the RPA on a second structure type (on r2SCAN's orbitals) gives AgLiF2 (R-3m) a relative energy of the chalcopyrite form by the RPA of 9 meV per atom and an absolute RPA energy difference from the chalcopyrite form of 9 meV per atom.
the RPA on a second structure type (on r2SCAN's orbitals) gives NaInSe2 (R-3m) a relative energy of the chalcopyrite form by the RPA of 24 meV per atom and an absolute RPA energy difference from the chalcopyrite form of 24 meV per atom.
the RPA on a second structure type (on r2SCAN's orbitals) gives ScRbTe2 (R-3m) a relative energy of the chalcopyrite form by the RPA of 214 meV per atom and an absolute RPA energy difference from the chalcopyrite form of 214 meV per atom.
the RPA on a second structure type (on r2SCAN's orbitals) gives ScRbSe2 (R-3m) a relative energy of the chalcopyrite form by the RPA of 195 meV per atom and an absolute RPA energy difference from the chalcopyrite form of 195 meV per atom.